First-principles data

[r2SCAN meta-GGA] calcium difluoride (CaF2) in Fm-3m, #225, fluorite, sheared on the (001) plane in the [100] direction, all other stresses relaxed to zero (remark: past the first instability in r2SCAN): minimum Ca–F distance at maximum stress among atoms that are neighbors in the unstrained crystal = 2.21 Å, d_max(Ca–F) at peak stress over pairs that are neighbors at zero strain = 2.74 Å, d_min(F–F) at peak stress (neighbor pairs of the unstrained lattice) = 2.62 Å, maximum F-F distance at maximum stress among pairs that are neighbors at zero strain = 3.11 Å
[PBE0-D3(BJ)//ωB97X-D3(BJ)] gaseous MoCl(CO)3, name: tricarbonylchloromolybdenum (remark: not checked against measurements): IP_vert = 8.78 eV, IE_ad = 8.42 eV, vertical EA = 3.03 eV, adiabatic electron affinity = 3.45 eV, anion VDE = 3.78 eV